Simulation summary

We ran rev-vdW-DF2//r2SCAN+rVV10 on butanethiol adsorbed on alpha-cristobalite SiO2(101) with a surface Cl concentration of 4.9 atoms nm⁻² (simulation cell cross-section 1.63 nm²) (remark: not checked against measurements) and found that its non-dissociative adsorption energy (negative if bound) is -0.37 eV.